| formula | space group | theory | formation enthalpy [eV atom⁻¹] |
|---|---|---|---|
| InPdLa | P-62m, no. 189 | PBEsol | -0.81 |